Simulation summary

With rev-vdW-DF2//r2SCAN+rVV10, we obtain for the etch step CF4(g) → CF3 (on 1 Si) + F (on 1 Si), with the surface's Si-Si parted (CF4 breaking its C-F bond) on non-passivated silicon(111)-(2×2) bearing adatoms and rest atoms (A = 1.54 nm² per surface cell) (remark: not checked against measurements) an adsorption energy before reaction (negative if bound) of -0.19 eV, a reaction energy (from the separated reactants to the product) of -1.99 eV and an energy of the same dissociation (from the separated reactants to its lowest product found, which may be bonded otherwise than in the equation) of -2.87 eV.
Calculations on the reaction AlMe2(OiPr) → AlMe(OiPr)* + Me* (dissociative adsorption) on clean (100) surface of TiN (lateral cell area of 1.16 nm²) with rev-vdW-DF2//r2SCAN+rVV10 (remark: not checked against measurements) yield an adsorption energy before reaction (negative if bound) of -2.44 eV.
Calculations on the etch step (*N)SiF3 + Cl2(g) → *NCl + SiClF3(g) (Cl2 breaking the last Si-N back bond; once the site has reacted with 2 HF; the site also has a dative bond) on β-Si3N4(0001) with 6.0 × 10¹⁴ NH2/cm² and 6.0 × 10¹⁴ NH/cm² (1.50 nm² slab model) with r2SCAN+rVV10 (remark: not checked against measurements; the reference surface relaxed to a lower form) yield an adsorption energy before reaction (negative if bound) of -0.39 eV.
Calculations on the reaction GeH3SiH3(g) → GeH2SiH3* + H* (dissociative adsorption) at two bonded surface atoms (bare Ge and bare Ge) on otherwise H-terminated Ge(110) (lateral cell area of 1.36 nm²) with HSE06-D3(BJ)//r2SCAN+rVV10 with a ωB97M-V cluster correction (remark: not checked against measurements) yield an adsorption energy before reaction (negative if bound) of -0.54 eV and a reaction energy (from the separated reactants to the product) of -1.97 eV.
Calculations on the reaction O-H* + ZnMe2 → O-ZnMe* + CH4 (first ligand exchange) on hydroxylated α-Al2O3(0001), with 15.3 bridging OH per nm² (1.37 nm² cell) with r2SCAN+rVV10 (remark: not checked against measurements) yield an adsorption energy before reaction (negative if bound) of -0.77 eV, a reaction energy (from the separated reactants to the separated products) of -1.42 eV, a reaction energy (from the separated reactants to the adsorbed products, before desorption) of -1.58 eV and a desorption energy of the gaseous product of 0.16 eV.
Calculations on the reaction Ga(CH3)3(g) → Ga(CH3)2* + CH3* (dissociative adsorption; Ga(CH3)2 goes to the N atom and CH3 to the B atom) at two bonded surface atoms (bare B and bare N) on bare GaN(10-10) surface (lateral cell area of 1.32 nm²) with RPBE//r2SCAN+rVV10 (remark: not checked against measurements) yield an adsorption energy before reaction (negative if bound) of 0.03 eV and a reaction energy (from the separated reactants to the product) of 0.29 eV.
Calculations on the reaction Ta-O-H* + ZnEt2 → Ta-O-ZnEt* + C2H6 (next cycle's ligand exchange; following O-H* + TaCl5 → O-TaCl4* + HCl and then O-TaCl4* + H2O → O-TaCl3(OH)* + HCl and then O-TaCl3(OH)* + H2O → O-TaCl2(OH)2* + HCl and then O-TaCl2(OH)2* + H2O → O-TaCl(OH)3* + HCl and then O-TaCl(OH)3* + H2O → O-Ta(OH)4* + HCl; the grafted Ta is bonded to one O and one OH of the surface) on α-cristobalite SiO2(101) surface with 4.9 single silanol groups/nm² (lateral cell size 1.63 nm²) with rev-vdW-DF2//r2SCAN+rVV10 (remark: not checked against measurements) yield an adsorption energy before reaction (negative if bound) of -0.61 eV, a reaction energy (from the separated reactants to the separated products) of -1.51 eV, a reaction energy (from the separated reactants to the adsorbed products, before desorption) of -1.62 eV and a desorption energy of the gaseous product of 0.11 eV.
With HSE06-D3(BJ)//r2SCAN+rVV10, we obtain for the reaction SiH2Cl2 → SiH2Cl* + Cl* (dissociative adsorption) on bare a-InGaZnO4 (lateral cell size 1.16 nm²) (remark: not checked against measurements; one patch of a glass that a learned potential made) an adsorption energy before reaction (negative if bound) of -1.26 eV.
With r2SCAN+rVV10, we obtain for the reaction O-H* + Ga(NMe2)3 → O-Ga(NMe2)2* + HNMe2 (first ligand exchange) on hydroxylated β-Ga2O3 substrate, (010) face, OH site density 5.8 nm^-2 (terminal) and 5.8 nm^-2 (bridging) (lateral cell area of 1.37 nm²) (remark: not checked against measurements) an adsorption energy before reaction (negative if bound) of -1.96 eV and a reaction energy (from the separated reactants to the separated products, at the best site found) of -2.16 eV.
With HSE06-D3(BJ)//r2SCAN+rVV10, we obtain for the reaction O-H* + LaCp3 → O-La(C5H5)2* + CpH (first ligand exchange) on hexagonal La2O3(0001) hydroxylated to 10.0 OH/nm² (lateral cell area of 1.20 nm²) (remark: not checked against measurements) an adsorption energy before reaction (negative if bound) of -2.40 eV, a reaction energy (from the separated reactants to the separated products) of -1.18 eV, a reaction energy (from the separated reactants to the separated products, at the best site found) of -1.44 eV, a reaction energy (from the separated reactants to the adsorbed products, before desorption) of -1.92 eV and a desorption energy of the gaseous product of 0.74 eV.
With HSE06-D3(BJ)//r2SCAN+rVV10, we obtain for the reaction PH3(g) → PH2* + H* (dissociative adsorption; PH2 goes to the N atom and H to the In atom) at two bonded surface atoms (bare In and bare N) on bare InN(10-10) surface (lateral cell area of 1.61 nm²) (remark: not checked against measurements) an adsorption energy before reaction (negative if bound) of -1.23 eV and a reaction energy (from the separated reactants to the product) of -2.38 eV.
With rev-vdW-DF2//r2SCAN+rVV10, we obtain for the reaction O-Zr(C5H5)(NMe2)2* + H2O → O-Zr(C5H5)(NMe2)(OH)* + HNMe2 (co-reactant's ligand exchange; following O-H* + ZrCp(NMe2)3 → O-Zr(C5H5)(NMe2)2* + HNMe2; the grafted Zr is bonded to two O of the surface) on hydroxylated monoclinic HfO2(-111), with 2.3 terminal OH and 2.3 bridging OH per nm² (1.31 nm² cell) (remark: not checked against measurements) an adsorption energy before reaction (negative if bound) of -1.17 eV, a reaction energy (from the separated reactants to the separated products) of -1.03 eV and a reaction energy (from the separated reactants to the adsorbed products, before desorption) of 0.02 eV.